DFT results

| formula | space group | method | result |
|---|---|---|---|
| Mg2GeSiO6 | R3 | MACE-MPA-0 (machine-learned potential) | second-order elastic constant C44 85.19 GPa; polycrystalline Poisson's ratio ν (Hill average) 0.250; polycrystalline longitudinal sound velocity 8.613 km s⁻¹; isotropic aggregate V_S 4.975 km s⁻¹; elastic Debye temperature θ_D 775.1 K |
| Ge2 Pb1 Sn1 | No. 25 | DFT (PBEsol) | enthalpy of formation 0.22 eV atom⁻¹ |